Computed values

With r2SCAN, we obtain for an In atom (bonded to 5 O; 3.94 Å from the defect) at an O vacancy holding one H (charge -1; as H on metal; the missing O was bonded to 2 In, 1 Ga and 1 Zn; nearest metals In at 1.3 Å, In at 2.1 Å, Ga at 2.3 Å, Zn at 2.7 Å and Ga at 3.4 Å) in melt-quenched amorphous InGaZnO₄ (quench rate 3 K/ps) (remark: not checked against measurements; a learned potential made the glass; metals trap two of the electrons, and in HSE06 such forms are almost never as stable as charge +1; without the cell's charged background, about 0.2 eV higher per unit of positive charge; with the core hole its sign may differ) an In 1s binding energy shift in the initial-state approximation, relative to the In mean in the pristine film of 0.34 eV and an In 1s binding energy shift in the initial-state approximation, relative to the same atom without the defect of 0.27 eV.